Task: estimate the RPBE//rev-vdW-DF2 result for the reaction CH3C(CH2)OH* → CH2C(CH2)OH* + H* on Cu(111) (remark: the reactant is unbound in this method, so this means little).
Answer: Ea from the adsorbed reactant 1.44 eV

Task: estimate the optB88-vdW//rev-vdW-DF2 result for the reaction TiI2* → TiI* + I* on Al-terminated Al3Ti(110) (remark: the same calculation in rev-vdW-DF2 missed its lab check; the program warned about an electronic state).
Answer: Ea from the adsorbed reactant 0.65 eV

Task: estimate the r2SCAN+rVV10//rev-vdW-DF2 result for CH₃CH₂CH₂* dissociation to CH₃CHCH₂* + H* at the (111) surface of rhodium (remark: the same calculation in rev-vdW-DF2 missed its lab check; the slab's lower magnetic state isn't used).
Answer: Ea from the adsorbed reactant 0.24 eV

Task: estimate the r2SCAN+rVV10//rev-vdW-DF2 result for the elementary step Ir(CH₂CCH₂)* + * → Ir* + CH₂CCH₂* on Ir(211) (remark: the same calculation in rev-vdW-DF2 missed its lab check).
Answer: Ea from the adsorbed reactant 0.91 eV

Task: estimate the RPBE//rev-vdW-DF2 result for the decomposition OH* → H* + O* on the Si-terminated RhSi(011) slab (MnP prototype, axes b < a < c).
Answer: Ea from the adsorbed reactant 1.59 eV

Task: estimate the RPBE//rev-vdW-DF2 result for the ALD surface step Ti(N(CH₃)₂)* → Ti* + N(CH₃)₂* on the N/Ti-terminated TiN(100) slab (remark: an earlier saddle may be higher).
Answer: Ea from the adsorbed reactant 1.27 eV

Q: What does optB88-vdW//rev-vdW-DF2 give for the reaction CN* → C* + N* on Si-terminated tetragonal WSi2(112) (remark: the same calculation in rev-vdW-DF2 missed its lab check; a much lower path may exist)?
A: The Ea from the adsorbed reactant is 2.12 eV.

Task: estimate the rev-vdW-DF2 result for the reaction Cu(dmap)2* → Cu(CH3N(CH3)CH2CH(CH2)O)(dmap)* + H* on Al-terminated θ-CuAl2(001) precovered with 1.1 dmap per nm² (1.83 nm² cell, dmap: 1-dimethylamino-2-propoxide) (remark: this method missed its lab check on clean surfaces' barriers; the surface itself rearranges).
Answer: Ea from the adsorbed reactant 1.75 eV and transition-state energy relative to the gas-phase reactant -2.54 eV